Calculated properties

amorphous In-Zn-O with In:Zn = 2:1, O atom (of a hydroxyl; neighbours Zn at 2.02 Å (which has 4 O), Zn at 2.09 Å (4 O), In at 2.33 Å (6 O); H at 0.967 Å; 0.97 Å from the defect) at interstitial H (charge +1; as a hydroxyl; nearest metals Zn at 2.4 Å, Zn at 2.5 Å, Zn at 2.5 Å, In at 2.8 Å and Zn at 2.9 Å) by LAK on r2SCAN geometries (remark: such values missed their lab check; a learned potential made the glass) => ¹⁷O C_Q -7.60 MHz, asymmetry parameter of the nuclear quadrupole interaction 0.15
bilayer of boron phosphide on MoSSe (S-Mo-Se from the bottom) in AbA Bc stacking, sites lettered from the bottom, anions in capitals, strained to a common lattice by r2SCAN+rVV10 (remark: not checked against measurements) => VBM at K relative to the vacuum level above -5.372 eV, proportion of the valence-band-edge state localised in layer 1 from the bottom 2 %, proportion of the valence-band-edge state localised in layer 2 from the bottom 98 %, conduction band edge at K with respect to the vacuum level above the slab -4.294 eV, fraction of the CBM state localized on layer 1 from the bottom 9 %, fraction of the CBM state localized on layer 2 from the bottom 91 %
individual Mo adatom at the Os(0001) B-step with triangular microfacets by transition-state theory on RPBE with r2SCAN+rVV10's prefactor (remark: the same calculation in r2SCAN+rVV10 missed its lab check on barriers) => step-edge diffusion hop rate per path along the lower side of the step at 25 °C 0.46 s⁻¹, step-edge diffusion hop rate per path along the lower side of the step at 100 °C 160 s⁻¹, step-edge diffusion hop rate per path along the lower side of the step at 250 °C 130000 s⁻¹, step-edge diffusion hop rate per path along the lower side of the step at 400 °C 5.3e+06 s⁻¹
free-standing (111) slab of polar orthorhombic (Pca21) ZrO2 with 6 cation layers, polar axis c, with 1 × (OH⁻ added on the positive face and H⁺ added on the negative face), doped with 2 Y for Zr and 1 O vacancy per 46 Å² cell, dopants in the middle layers by one-shot HSE06 on r2SCAN+rVV10 orbitals and geometries (remark: not checked against measurements) => doping reaction energy (reactant: bixbyite Y2O3, by-product: monoclinic ZrO2) 0.215 eV per Y
monoclinic ZrO2 [P2_1/c], gallium-on-zirconium substitution next to a niobium-on-zirconium substitution, charge 0, atom: Ga with 6 O at 1.92 to 2.21 Å, part of the defect by r2SCAN => ground-state q_Bader(Ga) 1.99 e
α-cristobalite SiO2(101) surface with 4.9 single silanol groups/nm², reaction O-H* + O-AlMe(OiPr)* → (O)2Al(OiPr)* + CH4 (later ligand exchange; following O-H* + AlMe2(OiPr) → O-AlMe(OiPr)* + CH4; the grafted Al is bonded to one O and one OH of the surface), 1.63 nm² cell by HSE06-D3(BJ)//r2SCAN+rVV10 => calculated thin-slab band gap including surface states before the reaction 6.22 eV, highest occupied level of the slab relative to the vacuum level before the reaction -7.50 eV, vacuum-aligned lowest empty level of the slab before the surface reaction -1.28 eV, calculated energy gap of the thin slab including surface states at the reaction's saddle point 6.61 eV, calculated HOMO–LUMO gap of the thin slab after reaction (including surface states, any gaseous by-product removed) 6.78 eV, highest occupied level of the slab relative to the vacuum level after the reaction and removal of any gaseous product -7.97 eV
H_i point defect near the interface of a-HfO2 on a-SiO2, 0.1 Å into the amorphous HfO2 from interface 1, bonded to 1 O at charge +1, bonded to 1 Si at charge -1 by r2SCAN (remark: one site in one model; shallow levels aren't counted; includes a wider rearrangement of the stack) => energetically favored charge state with the Fermi level at the top of the valence band of amorphous HfO2 1 e, stable charge state at the CBM of amorphous HfO2 -1 e
amorphous Ga2O3, O atom (neighbours Ga at 1.82 Å (which has 5 O), Ga at 1.92 Å (5 O), Ga at 1.98 Å (5 O); 2.2 Å from the defect) at an O vacancy (charge 0; the missing O was bonded to 3 Ga; nearest metals Ga at 1.4 Å, Ga at 1.5 Å, Ga at 2.8 Å, Ga at 3.2 Å and Ga at 3.3 Å) by r2SCAN (remark: not checked against measurements; a learned potential made the glass; with the core hole its sign may differ) => initial-state contribution to the O 1s binding energy shift from the average over O atoms in the defect-free film 0.52 eV, initial-state contribution to the O 1s binding energy shift, referenced to the same atom with no defect present 0.71 eV